According to DFT-r2SCAN, Sc2C (discandium carbide) (space group P-3m1) has an elastic constant C44 of -6.33 GPa.
At the MS-B86bl level, V2GaC MAX phase shows a density of states within about 0.2 eV of the Fermi level of 0.570 states/eV per atom.